* Ag3SbS4 (space group Pmn21), F interstitial defect (F(i)): a hydrogen-like model (on r2SCAN's band mass) (remark: a hydrogen-like estimate) defect's acceptor level, above the valence-band top 0.09 eV, defect's deepest level, from the nearer band edge 0.09 eV
* CuInSiS4 (space group I-4): HSE06 theoretical band gap 2.75 eV
* TiGeO4 (space group P-421m): r2SCAN+rVV10 formation energy -2.60 eV per atom
* Y4GaN3 (space group P63/mmc), (21-30) surface: r2SCAN+rVV10 surface energy 1.63 J/m²
* Fe7Ni5 (space group P4/mmm): r2SCAN density 8.37 g/cm³, energy above competing phases 25 meV/atom, cohesive energy 4.73 eV/atom, states at Fermi level 0.70 per eV per atom
* Zn3V2O8 (space group Cmce), (010) surface: the study of adsorption in HSE06+D4 (starting from r2SCAN's structures) adsorption energy of H by HSE06+D4 -0.68 eV
* Th2Ag (space group I4/mcm), (001) surface: r2SCAN+rVV10 surface energy 1.39 J/m²
* Ge2ON2 (space group Cmc21): HSE06 formation energy -0.59 eV per atom